DFT results

When B2 O2 Sc1 Ti2 (space group R$\bar{3}$m) is calculated with r2SCAN+rVV10, the width of the spectral range with hyperbolic behavior is 0.00 eV, the chroma is 14, the L* value is 79, the red–green coordinate a* is -9, the b* color value (+ yellow, − blue) is 10 and the lowest plasma energy E$_p$ over electric-field directions is 2.99 eV.
We ran r2SCAN meta-GGA on Pd6 Sn1 Te2 (space group I4mm) and found that its width of the spectral range with hyperbolic behavior is 0.00 eV, its chroma is 4, its L* value is 83, its red–green coordinate a* is 0.00, its b* color value (+ yellow, − blue) is 4 and its lowest plasma energy E$_p$ over electric-field directions is 1.82 eV.
When Mg3 Pt4 Sc1 (space group Im$\bar{3}$m) is calculated with r2SCAN meta-GGA, the width of the spectral range with hyperbolic behavior is 0.00 eV, the chroma is 13, the L* value is 88, the red–green coordinate a* is -1, the b* color value (+ yellow, − blue) is 13 and the lowest plasma energy E$_p$ over electric-field directions is 5.83 eV.
We ran r2SCAN+rVV10 on B1 H1 Y1 (space group Cmcm) and found that its width of the spectral range with hyperbolic behavior is 0.46 eV, its chroma is 9, its L* value is 59, its red–green coordinate a* is 7, its b* color value (+ yellow, − blue) is -5 and its lowest plasma energy E$_p$ over electric-field directions is 3.27 eV.
We ran r2SCAN+rVV10 on Au3InSb2 (space group Cmcm) and found that its width of the spectral range with hyperbolic behavior is 0.00 eV, its chroma is 6, its L* value is 90, its red–green coordinate a* is -1, its b* color value (+ yellow, − blue) is 6 and its lowest plasma energy E$_p$ over electric-field directions is 4.77 eV.
We ran r2SCAN meta-GGA on LiMgIn (space group I4mm) and found that its width of the spectral range with hyperbolic behavior is 0.40 eV, its chroma is 7, its L* value is 87, its red–green coordinate a* is -1, its b* color value (+ yellow, − blue) is -7 and its lowest plasma energy E$_p$ over electric-field directions is 2.67 eV.
We ran r2SCAN meta-GGA on Ti2Mo3S10 (space group P3m1) and found that its width of the spectral range with hyperbolic behavior is 0.00 eV, its reflectivity difference ΔR between polarisations at λ = 633 nm is 7 points and its red-green coordinate a* minus yellow-blue coordinate b* is 12.
When Cs1 Hg2 (space group Imma) is calculated with r2SCAN meta-GGA, the width of the spectral range with hyperbolic behavior is 0.00 eV, the chroma is 18, the L* value is 53, the red–green coordinate a* is 2, the b* color value (+ yellow, − blue) is -18 and the lowest plasma energy E$_p$ over electric-field directions is 2.49 eV.
When Pd1 Tl2 (space group Fm$\bar{3}$m) is calculated with r2SCAN meta-GGA, the width of the spectral range with hyperbolic behavior is 0.00 eV, the chroma is 11, the L* value is 90, the red–green coordinate a* is -1, the b* color value (+ yellow, − blue) is 11 and the lowest plasma energy E$_p$ over electric-field directions is 7.04 eV.
We ran r2SCAN+rVV10 on C1 Sn1 Ti1 V1 (space group P$\bar{3}$m1) and found that its width of the spectral range with hyperbolic behavior is 0.00 eV, its chroma is 2, its L* value is 73, its red–green coordinate a* is 1, its b* color value (+ yellow, − blue) is -1 and its lowest plasma energy E$_p$ over electric-field directions is 2.02 eV.
We ran r2SCAN meta-GGA on Ba1 Cu1 Sn2 (space group Cmcm) and found that its width of the spectral range with hyperbolic behavior is 0.00 eV, its chroma is 4, its L* value is 74, its red–green coordinate a* is 0.00, its b* color value (+ yellow, − blue) is 4 and its lowest plasma energy E$_p$ over electric-field directions is 2.70 eV.
We ran r2SCAN meta-GGA on Ga4 Li1 Pt2 (space group R$\bar{3}$m) and found that its width of the spectral range with hyperbolic behavior is 0.00 eV, its chroma is 21, its L* value is 80, its red–green coordinate a* is 8, its b* color value (+ yellow, − blue) is 19 and its lowest plasma energy E$_p$ over electric-field directions is 7.71 eV.